DFT results

Crystal; Space group; Case; Functional; Result
orthorhombic Ir3 Mg2 Zn3; Amm2; neutral N in an interstitial position (N(i)), 24-atom host supercell, chemical potentials taken from the elemental phases; r2SCAN+SOC; defect formation enthalpy ΔHf 0.7 eV
orthorhombic Ag2 Se2 Sn1 Te1; Cmc21; (010)-oriented surface, 3.8 Å thick film; DFT (r2SCAN); γ_surf 0.2 J/m^2